Computed values

| Compound | Symmetry | Case | Theory | Remark | γ_surf [J/m2] |
|---|---|---|---|---|---|
| Li2MgCrRe2B6P12 | Cmc21 | (001) surface, no spin | r2SCAN | may be polar | 1.03 |
| Al4 Mg1 N10 Ti5 (01-17) surface | #156 | - | r2SCAN | - | 2.55 |
| BaTaO3 | Pm-3m | (310) surface | r2SCAN | - | 1.25 |
| In1 S2 Sn1 (110) surface | #123 | - | r2SCAN+rVV10 | - | 0.32 |
| Ba1 Pd5 Sb4 (210) surface | #82 | - | PBEsol | - | 0.60 |
| Zr4O5N2 | Fmm2 | (201) surface | r2SCAN | may be polar | 1.24 |
| Os1 Re2 Zr6 (001) surface | #63 | - | r2SCAN | - | 1.97 |
| F13 N1 O2 W2 (011) surface | #2 | - | r2SCAN+rVV10 | - | 0.07 |
| K2 Mg1 S2 (130) surface | #72 | - | r2SCAN | - | 0.33 |
| Li2 Ni1 Pt3 (10-13) surface | #189 | - | r2SCAN | - | 1.54 |
| BeMoO4 | F-43m | (100) surface | r2SCAN | - | 0.34 |
| thionyl difluoride (SOF2) | #31 | (011) face | r2SCAN+rVV10 | may be polar | 0.25 |
| Cu2 P2 Th1 (0001) surface | #164 | - | r2SCAN+rVV10 | - | 0.86 |
| ZnInON | P3m1 | (10-10) surface | r2SCAN | may be polar | 1.36 |
| Pd2Cu11Zn7 | I4/mmm | (118) surface | r2SCAN | - | 1.42 |
| Ge3 La1 O13 Pb1 Y3 (0001) surface | #173 | - | r2SCAN | may be polar | 1.11 |
| TlBa6Ag3Te14 | P63/mcm | (11-22) surface | r2SCAN+rVV10 | - | 0.52 |
| ordered Na0.5Li0.5SnBr1.5Cl1.5 (2-1-13) surface | #146 | - | r2SCAN+rVV10 | - | 0.23 |
| calcium pyrotantalate (Ca2Ta2O7) | #74 | (011) face | r2SCAN | - | 1.42 |
| P1 Pd1 Rh1 (111) surface | #216 | - | PBEsol | - | 1.20 |
| B2 RuAl | Pm-3m | (110) surface | r2SCAN | - | 2.44 |
| La2 Li1 Mg3 (11-23) surface | #166 | - | r2SCAN | - | 0.81 |
| N4 Ti6 Zn1 (001) surface | #63 | - | r2SCAN | - | 2.18 |
| Mo1 N1 Re2 (0001) surface | #187 | - | r2SCAN | - | 1.64 |